[r2SCAN] Al substituting for Ni at the Σ5 (210)[001] symmetric tilt grain boundary in fluorite NiSi2, segregation site: most compressed Ni, boundary area per solute atom = 1.30 nm² (remark: not checked against measurements): segregation energy relative to a substitutional site in bulk NiSi2 (negative = favorable segregation) = -0.03 eV